Computed values

D022 TiAl3 in I4/mmm, +1.5% biaxial strain in the (001) plane by DFT-PBEsol → average volume per atom 15.9 Å³/atom
NbTaCo6 in P-6m2 by DFT-PBEsol → ρab (phonon-limited, 300 K) 13.17 uOhm cm, phonon-induced electrical resistivity in the c direction at 300 K 9.820 uOhm cm, λep 0.201, mean free path le of conduction electrons at 300 K 8.959 nm